Formula; System; Method; Remark; Result
amorphous SiO2 with 4.1 OH/nm²; "reaction O-SiPh(OMe)2* + H2O → O-SiPh(OH)(OMe)* + MeOH (co-reactant's ligand exchange; following O-H* + SiPh(OMe)3 → O-SiPh(OMe)2* + MeOH; the grafted Si is bonded to one O of the surface), surface cell area 1.45 nm²"; r2SCAN+rVV10; one patch of a glass that a learned potential made; "zero-point vibrational energy (ZPVE) correction to the barrier height, measured from the adsorbed state -0.09 eV; ΔZPE of the transition state relative to the separated reactants 0.03 eV; zero-point vibrational contribution to ΔE_ads in the pre-reaction state 0.12 eV; change in zero-point energy from the separated reactants to the separated products 0.05 eV"
clean Si(001)-(2×1) with a subsurface Sn atom under the reaction site; reaction AsH3(g) → AsH2* + H* (dissociative adsorption) at the two atoms of one dimer (bare Si and bare Si), surface cell area 2.36 nm²; r2SCAN+rVV10; the adsorbed state is at another site; "zero-point vibrational energy (ZPVE) correction to the barrier height, measured from the adsorbed state -0.08 eV; zero-point vibrational contribution to ΔE_ads in the pre-reaction state 0.07 eV"
4H-SiC(11-20) that is otherwise covered with H; reaction CH3* + H* → CH4(g) (recombinative desorption) at two bonded surface atoms (Si-CH3 and C-H), surface cell area 1.07 nm²; r2SCAN+rVV10; -; "ΔE_ZPE of activation -0.15 eV; ZPE(separated products) − ZPE(initial state) -0.11 eV"
monoclinic HfO2(-111) with hydroxyl coverages of 2.3 OH/nm² (terminal) and 2.3 OH/nm² (bridging); reaction O-H* + HfCp2Me2 → O-Hf(C5H5)2Me* + CH4 (first ligand exchange), surface cell area 1.31 nm²; r2SCAN+rVV10; -; "zero-point vibrational energy (ZPVE) correction to the barrier height, measured from the adsorbed state -0.11 eV; ΔZPE of the transition state relative to the separated reactants -0.08 eV; zero-point vibrational contribution to ΔE_ads in the pre-reaction state 0.03 eV; change in zero-point energy from the separated reactants to the separated products -0.02 eV"